Simulation summary

grain-boundary diffusion of Ta along the Σ11 (113)[1-10] symmetric tilt boundary of fcc Ir was studied in RPBE (remark: the same calculation in r2SCAN missed its lab check), where its segregation energy from its most stable site in bulk Ir (negative if bound) equals -0.08 eV.